{"compound": "ScAgGa", "space_group": "P-6m2", "method": "PET-OMat-S (machine-learned potential)", "remark": "without LO-TO splitting", "ω_max(Γ) [cm^-1]": 203}
{"compound": "3R-TaS₂", "space_group": "R3m", "system": "[0001] axis strained by -3%, remaining dimensions unchanged", "method": "HSE06+D3(BJ)", "lowest zone-centre optic mode frequency (negative when imaginary) [cm^-1]": 253.4}
{"compound": "orthorhombic K₂VBr₃F", "space_group": "Immm", "method": "DFT-LDA", "remark": "not the ground state", "atomic volume [Å³/atom]": 24.4}
{"compound": "tetragonal Ga₄P₂AsSb", "space_group": "P4̄2m", "method": "DFT (PBEsol)", "atomic volume [Å³/atom]": 22.7}
{"compound": "rhombohedral BaPbI", "space_group": "R3̄m", "system": "uniaxial strain ∥ [112̄0]: +2%", "method": "rVV10", "lowest zone-centre optic mode frequency (negative when imaginary) [cm^-1]": 38.05}
{"compound": "rhombohedral KGdTe₂", "space_group": "R3̄m", "system": "uniaxial strain ∥ [0001]: +0.8%", "method": "r²SCAN0", "largest on-site spin moment [Bohr magnetons]": 6.855}
{"compound": "monoclinic K₂Zn₂STe₂", "space_group": "C2/m", "method": "r2SCAN meta-GGA", "average ε_∞": 5.247, "directionally averaged long-wavelength refractive index": 2.291}
{"compound": "tetragonal BaLaIn₂", "space_group": "P4/mmm", "method": "r2SCAN meta-GGA", "calculated density [g/cm³]": 6.046, "average nearest-neighbor distance [Å]": 3.488, "lattice constant a [Å]": 4.138, "cell parameter along the c axis [Å]": 8.116, "average La-site bond length (8 nearest neighbors) [Å]": 3.407}
{"compound": "trigonal Mg₂CdZn₃S₆", "space_group": "P3m1", "method": "DFT (PBEsol)", "atomic volume [Å³/atom]": 21.2}
{"compound": "cubic AlTe", "space_group": "Fm3̄m", "method": "PET-OMat-S (machine-learned potential)", "remark": "without LO-TO splitting", "ω_max(Γ) [cm^-1]": 135}
{"compound": "monoclinic GeSi₃C₃Sn", "space_group": "Cm", "system": "ε_biax = +1% in the (010) plane, all other strains zero", "method": "HSE12s", "calculated energy gap [eV]": 0.59}
{"compound": "Ba2OBrI", "space_group": "C2/m", "method": "DFT (PBEsol)", "remark": "doubtful", "CBM effective mass [m_e]": 0.87}